HSE06 + SOC predicts that the interface of In0.1875Al0.8125As0.125Sb0.875 with GaSb, strained to InAs (001) has an electron barrier from In0.1875Al0.8125As0.125Sb0.875 into GaSb of -0.383 eV, a hole barrier from In0.1875Al0.8125As0.125Sb0.875 into GaSb of -0.379 eV, a calculated bandgap of In0.1875Al0.8125As0.125Sb0.875 of 1.372 eV and a calculated bandgap of GaSb of 0.610 eV.
HSE06 + SOC predicts that the interface of Ga0.5625In0.4375As with Ga0.125In0.875P, strained to InP (001) has an electron barrier from Ga0.5625In0.4375As into Ga0.125In0.875P of 0.307 eV, a hole barrier from Ga0.5625In0.4375As into Ga0.125In0.875P of 0.410 eV, a calculated bandgap of Ga0.5625In0.4375As of 0.627 eV and a calculated bandgap of Ga0.125In0.875P of 1.345 eV.
HSE06 + SOC predicts that In0.0625Al0.9375Sb/In0.375Ga0.625As0.125Sb0.875 on AlP0.0625Sb0.9375(001) has an electron barrier from In0.0625Al0.9375Sb into In0.375Ga0.625As0.125Sb0.875 of -0.719 eV, a hole barrier from In0.0625Al0.9375Sb into In0.375Ga0.625As0.125Sb0.875 of -0.408 eV, a calculated bandgap of In0.0625Al0.9375Sb of 1.421 eV and a calculated bandgap of In0.375Ga0.625As0.125Sb0.875 of 0.294 eV.
a dielectric-dependent hybrid + SOC predicts that BiGaO3/CaTiO3 on SrTiO3(001) (remark: this method failed a lab check: barrier for electrons) has an electron barrier from BiGaO3 into CaTiO3 of -0.264 eV.
HSE06 + SOC gives the interface of GaSb with GaSb0.875As0.125, strained to GaSb (001) an electron barrier from GaSb into GaSb0.875As0.125 of -0.163 eV, a hole barrier from GaSb into GaSb0.875As0.125 of 0.012 eV, a calculated bandgap of GaSb of 0.589 eV and a calculated bandgap of GaSb0.875As0.125 of 0.438 eV.
HSE06 + SOC gives the interface of Ge0.65625Si0.34375 with Ge0.25Si0.75, strained to Si0.53125Ge0.46875 (110) an electron barrier from Ge0.65625Si0.34375 into Ge0.25Si0.75 of -0.202 eV, a hole barrier from Ge0.65625Si0.34375 into Ge0.25Si0.75 of 0.340 eV, a calculated bandgap of Ge0.65625Si0.34375 of 0.862 eV and a calculated bandgap of Ge0.25Si0.75 of 1.000 eV.
HSE06 + SOC predicts that In0.625Al0.375As0.6875P0.3125/In0.8125Ga0.1875P on InP(001) has an electron barrier from In0.625Al0.375As0.6875P0.3125 into In0.8125Ga0.1875P of -0.120 eV, a hole barrier from In0.625Al0.375As0.6875P0.3125 into In0.8125Ga0.1875P of 0.083 eV, a calculated bandgap of In0.625Al0.375As0.6875P0.3125 of 1.405 eV and a calculated bandgap of In0.8125Ga0.1875P of 1.368 eV.
HSE06 + SOC predicts that the interface of In0.3125Ga0.6875P0.4375Sb0.5625 with Cd0.625Zn0.375Se, strained to InP (110) (remark: this method failed a lab check: barrier for electrons) has an electron barrier from In0.3125Ga0.6875P0.4375Sb0.5625 into Cd0.625Zn0.375Se of -0.464 eV.
HSE06 + SOC gives the interface of Al0.0625In0.9375P with Al0.375In0.625As, strained to InP (001) an electron barrier from Al0.0625In0.9375P into Al0.375In0.625As of -0.036 eV, a hole barrier from Al0.0625In0.9375P into Al0.375In0.625As of -0.298 eV, a calculated bandgap of Al0.0625In0.9375P of 1.483 eV and a calculated bandgap of Al0.375In0.625As of 1.149 eV.
HSE06 + SOC predicts that the interface of GaAs with Ga0.5625Al0.4375As, strained to GaAs (001) has an electron barrier from GaAs into Ga0.5625Al0.4375As of 0.358 eV, a hole barrier from GaAs into Ga0.5625Al0.4375As of 0.254 eV, a calculated bandgap of GaAs of 1.304 eV and a calculated bandgap of Ga0.5625Al0.4375As of 1.916 eV.
a dielectric-dependent hybrid + SOC predicts that the interface of LaSc0.75Ga0.25O3 with BaTiO3, strained to LaSc0.75Ga0.25O3 (001) (remark: this method failed a lab check: barrier for electrons) has an electron barrier from LaSc0.75Ga0.25O3 into BaTiO3 of -2.894 eV.
HSE06 + SOC gives the interface of Cd0.8125Zn0.1875Te with CdTe, strained to CdTe (001) an electron barrier from Cd0.8125Zn0.1875Te into CdTe of -0.049 eV, a hole barrier from Cd0.8125Zn0.1875Te into CdTe of 0.031 eV, a calculated bandgap of Cd0.8125Zn0.1875Te of 1.285 eV and a calculated bandgap of CdTe of 1.266 eV.
HSE06 + SOC predicts that ZnS0.25Se0.75/MgS on GaAs(110) has an electron barrier from ZnS0.25Se0.75 into MgS of 0.655 eV, a hole barrier from ZnS0.25Se0.75 into MgS of 1.509 eV, a calculated bandgap of ZnS0.25Se0.75 of 2.367 eV and a calculated bandgap of MgS of 4.532 eV.
a dielectric-dependent hybrid + SOC gives Ba0.5Sr0.5TiO3/Sr0.5Ca0.5SnO3 on Ba0.5Sr0.5TiO3(001) (remark: this method failed a lab check: barrier for electrons) an electron barrier from Ba0.5Sr0.5TiO3 into Sr0.5Ca0.5SnO3 of 0.546 eV.
a dielectric-dependent hybrid + SOC gives the interface of BaTi0.5Zr0.5O3 with LaLu0.25Sc0.75O3, strained to BaSnO3 (001) (remark: this method failed a lab check: barrier for electrons) an electron barrier from BaTi0.5Zr0.5O3 into LaLu0.25Sc0.75O3 of 2.129 eV.
HSE06 + SOC gives Zn0.0625Cd0.9375S0.125Se0.5625Te0.3125/Zn0.625Mg0.375Se0.375Te0.625 on GaSb(110) an electron barrier from Zn0.0625Cd0.9375S0.125Se0.5625Te0.3125 into Zn0.625Mg0.375Se0.375Te0.625 of 0.810 eV, a hole barrier from Zn0.0625Cd0.9375S0.125Se0.5625Te0.3125 into Zn0.625Mg0.375Se0.375Te0.625 of 0.081 eV, a calculated bandgap of Zn0.0625Cd0.9375S0.125Se0.5625Te0.3125 of 1.146 eV and a calculated bandgap of Zn0.625Mg0.375Se0.375Te0.625 of 2.037 eV.
HSE06 + SOC gives the interface of MgSe with Hg0.625Cd0.375S0.75Se0.25, strained to GaSb (001) an electron barrier from MgSe into Hg0.625Cd0.375S0.75Se0.25 of -1.944 eV, a hole barrier from MgSe into Hg0.625Cd0.375S0.75Se0.25 of -0.781 eV, a calculated bandgap of MgSe of 3.363 eV and a calculated bandgap of Hg0.625Cd0.375S0.75Se0.25 of 0.638 eV.
HSE06 + SOC gives the interface of InP with Mg0.75Zn0.25Se, strained to InP (110) (remark: this method failed a lab check: barrier for electrons) an electron barrier from InP into Mg0.75Zn0.25Se of 0.553 eV.
HSE06 + SOC predicts that Hg0.625Mg0.375Te/Hg0.0625Mg0.9375Te on CdTe(001) has an electron barrier from Hg0.625Mg0.375Te into Hg0.0625Mg0.9375Te of 1.275 eV, a hole barrier from Hg0.625Mg0.375Te into Hg0.0625Mg0.9375Te of 0.640 eV, a calculated bandgap of Hg0.625Mg0.375Te of 0.767 eV and a calculated bandgap of Hg0.0625Mg0.9375Te of 2.682 eV.
a dielectric-dependent hybrid + SOC gives PbZrO3/Ba0.5Ca0.5SnO3 on PbZrO3(001) (remark: this method failed a lab check: barrier for electrons) an electron barrier from PbZrO3 into Ba0.5Ca0.5SnO3 of -1.142 eV.
HSE06 + SOC gives Cd0.9375Mg0.0625Se/ZnTe on ZnTe(001) an electron barrier from Cd0.9375Mg0.0625Se into ZnTe of 1.316 eV, a hole barrier from Cd0.9375Mg0.0625Se into ZnTe of -0.826 eV, a calculated bandgap of Cd0.9375Mg0.0625Se of 1.499 eV and a calculated bandgap of ZnTe of 1.989 eV.
HSE06 + SOC predicts that the interface of InP0.75As0.25 with Ga0.1875In0.8125P, strained to InP (110) has an electron barrier from InP0.75As0.25 into Ga0.1875In0.8125P of 0.055 eV, a hole barrier from InP0.75As0.25 into Ga0.1875In0.8125P of 0.141 eV, a calculated bandgap of InP0.75As0.25 of 1.114 eV and a calculated bandgap of Ga0.1875In0.8125P of 1.310 eV.
HSE06 + SOC predicts that the interface of In0.8125Al0.1875P0.4375Sb0.5625 with GaSb, strained to GaSb (001) has an electron barrier from In0.8125Al0.1875P0.4375Sb0.5625 into GaSb of 0.178 eV, a hole barrier from In0.8125Al0.1875P0.4375Sb0.5625 into GaSb of -0.329 eV, a calculated bandgap of In0.8125Al0.1875P0.4375Sb0.5625 of 0.740 eV and a calculated bandgap of GaSb of 0.589 eV.
HSE06 + SOC gives the interface of GaAs with Ga0.625Al0.375As, strained to GaAs (001) an electron barrier from GaAs into Ga0.625Al0.375As of 0.293 eV, a hole barrier from GaAs into Ga0.625Al0.375As of 0.216 eV, a calculated bandgap of GaAs of 1.304 eV and a calculated bandgap of Ga0.625Al0.375As of 1.812 eV.